Computed values

DFT (PBEsol) run on LaAc2GaN3 (lanthanum actinium gallium nitride) [P2_1, No. 4] finished: bulk modulus = 103 GPa
DFT (r2SCAN) run on Ta8MoN9 (tantalum molybdenum nitride) [R3m, No. 160] finished: bulk modulus = 361 GPa
DFT (r2SCAN) run on TaNi12In2Te2 (tantalum nickel indium telluride) [I4mm, No. 107] finished: bulk modulus = 151 GPa
DFT (r2SCAN) run on intermetallic TiAuAl [P6_3/mmc, No. 194] finished: bulk modulus = 137 GPa
DFT (r2SCAN) run on Ac2Hf2O7 [Fd-3m] finished: bulk modulus = 170 GPa
DFT (r2SCAN) run on Sc6Ni15Si7 (scandium nickel silicide) [R3m, No. 160] finished: bulk modulus = 163 GPa
DFT (r2SCAN) run on B13C3N12 [P-3m1, No. 164] finished: bulk modulus = 128 GPa
DFT (r2SCAN) run on LiCa4B3N6 [Im-3m, No. 229] finished: bulk modulus = 92 GPa